DFT results

formula; space group; method; result
TiTaNbAl5; P4/mmm; hybrid DFT (HSE06); "elastic stiffness coefficient c33 246.0 GPa; elastic stiffness coefficient c44 102.1 GPa; VRH Poisson's ratio 0.240"
SrZnSi; I4_1md; DFT (PBEsol); "elastic stiffness coefficient c33 137.5 GPa; elastic stiffness coefficient c44 40.81 GPa; Drude ħω_p (rms average over x, y and z) 2.743 eV; in-plane Drude plasma frequency 3.150 eV; intraband plasma frequency ωp (E ∥ c) 1.653 eV; (ρλ)_avg over directions 24.99 10⁻¹⁶ Ω m²"
LaPtAlSi2; I4mm; DFT (PBEsol); "elastic stiffness coefficient c33 203.5 GPa; elastic stiffness coefficient c44 66.53 GPa; Drude ħω_p (rms average over x, y and z) 4.599 eV; in-plane Drude plasma frequency 4.996 eV; intraband plasma frequency ωp (E ∥ c) 3.680 eV; (ρλ)_avg over directions 15.70 10⁻¹⁶ Ω m²"
Sc4HfRu; P4/mmm; DFT (PBEsol); "elastic stiffness coefficient c33 95.38 GPa; elastic stiffness coefficient c44 41.41 GPa; Drude ħω_p (rms average over x, y and z) 2.988 eV; in-plane Drude plasma frequency 3.200 eV; intraband plasma frequency ωp (E ∥ c) 2.511 eV; (ρλ)_avg over directions 15.26 10⁻¹⁶ Ω m²"
LaCo2Ga2; I4/mmm; DFT (PBEsol); "elastic stiffness coefficient c33 135.9 GPa; elastic stiffness coefficient c44 42.87 GPa; VRH Poisson's ratio 0.325; longitudinal sound velocity vl (polycrystalline) 4.551 km s⁻¹; vt (polycrystal) 2.317 km s⁻¹; Debye temperature derived from elastic moduli 302.3 K"
LiGeP; R3m; DFT (PBEsol); "elastic stiffness coefficient c33 49.70 GPa; elastic stiffness coefficient c44 14.02 GPa; VRH Poisson's ratio 0.247; longitudinal sound velocity vl (polycrystalline) 4.873 km s⁻¹; vt (polycrystal) 2.825 km s⁻¹; Debye temperature derived from elastic moduli 353.3 K"
Rb2NaAuO; P4/mmm; DFT (PBEsol); "elastic stiffness coefficient c33 54.26 GPa; elastic stiffness coefficient c44 11.26 GPa; VRH Poisson's ratio 0.255; longitudinal sound velocity vl (polycrystalline) 2.825 km s⁻¹; vt (polycrystal) 1.620 km s⁻¹; Debye temperature derived from elastic moduli 176.5 K"
Na2Mg2Si2O7; P-31m; DFT (PBEsol); "elastic stiffness coefficient c33 285.2 GPa; elastic stiffness coefficient c44 41.70 GPa; VRH Poisson's ratio 0.266; longitudinal sound velocity vl (polycrystalline) 8.032 km s⁻¹; vt (polycrystal) 4.538 km s⁻¹; Debye temperature derived from elastic moduli 680.9 K"
CuHfN2; I4_1/amd; DFT (PBEsol); "elastic stiffness coefficient c33 164.2 GPa; elastic stiffness coefficient c44 70.11 GPa; VRH Poisson's ratio 0.309; longitudinal sound velocity vl (polycrystalline) 5.529 km s⁻¹; vt (polycrystal) 2.909 km s⁻¹; Debye temperature derived from elastic moduli 432.4 K"
Sr2TeCl2; P-3m1; DFT-LDA; "elastic stiffness coefficient c33 63.23 GPa; elastic stiffness coefficient c44 28.52 GPa; VRH Poisson's ratio 0.316; longitudinal sound velocity vl (polycrystalline) 4.105 km s⁻¹; vt (polycrystal) 2.128 km s⁻¹; Debye temperature derived from elastic moduli 229.7 K"
AuAg4; I4/m; DFT (PBEsol); "elastic stiffness coefficient c33 156.2 GPa; elastic stiffness coefficient c44 51.93 GPa; VRH Poisson's ratio 0.373; longitudinal sound velocity vl (polycrystalline) 3.771 km s⁻¹; vt (polycrystal) 1.698 km s⁻¹; Debye temperature derived from elastic moduli 223.0 K"
Ca2ZnSnN; P4/mmm; DFT (PBEsol); "elastic stiffness coefficient c33 139.9 GPa; elastic stiffness coefficient c44 59.85 GPa; Drude ħω_p (rms average over x, y and z) 3.494 eV; in-plane Drude plasma frequency 2.368 eV; intraband plasma frequency ωp (E ∥ c) 5.041 eV; (ρλ)_avg over directions 22.70 10⁻¹⁶ Ω m²"
CaLa2SiN; P4/mmm; hybrid DFT (HSE06); "elastic stiffness coefficient c33 134.6 GPa; elastic stiffness coefficient c44 49.94 GPa; VRH Poisson's ratio 0.225; longitudinal sound velocity vl (polycrystalline) 5.359 km s⁻¹; vt (polycrystal) 3.194 km s⁻¹; Debye temperature derived from elastic moduli 364.8 K"
Y2HfC3; I4/mmm; DFT (PBEsol); "elastic stiffness coefficient c33 302.1 GPa; elastic stiffness coefficient c44 84.12 GPa; Drude ħω_p (rms average over x, y and z) 5.765 eV; in-plane Drude plasma frequency 6.019 eV; intraband plasma frequency ωp (E ∥ c) 5.219 eV; (ρλ)_avg over directions 8.273 10⁻¹⁶ Ω m²"
Rh4NiAu; P4/mmm; DFT (PBEsol); "elastic stiffness coefficient c33 320.8 GPa; elastic stiffness coefficient c44 129.8 GPa; VRH Poisson's ratio 0.313; longitudinal sound velocity vl (polycrystalline) 5.405 km s⁻¹; vt (polycrystal) 2.820 km s⁻¹; Debye temperature derived from elastic moduli 393.4 K"
Co2PdAl3; P4/mmm; DFT (PBEsol); "elastic stiffness coefficient c33 236.2 GPa; elastic stiffness coefficient c44 118.8 GPa; VRH Poisson's ratio 0.278; longitudinal sound velocity vl (polycrystalline) 6.727 km s⁻¹; vt (polycrystal) 3.730 km s⁻¹; Debye temperature derived from elastic moduli 537.1 K"